Calculated properties

Compound	Symmetry	System	Method	Computed Kane energy EP of the lowest direct interband transition [eV]
orthorhombic ThTaMoO₆	Pna2₁, no. 33	gap: HSE06, wavelength: 589, thickness: 500	r2SCAN+U+rVV10	0.10